Computed values

Compound & System & Method & Remark & Quadrupole coupling C_Q of ⁶⁷Zn [MHz] \\
\hline
amorphous InGaZnO4 of low density (4.75 g/cm³) & Zn atom (bonded to 4 O; 2.66 Å from the defect) at interstitial H (charge +1; as a hydroxyl; nearest metals Zn at 2.3 Å, Zn at 2.4 Å, In at 2.6 Å, Zn at 2.7 Å and Ga at 2.9 Å) & LAK on r2SCAN geometries & such values missed their lab check; a learned potential made the glass & -23.8 \\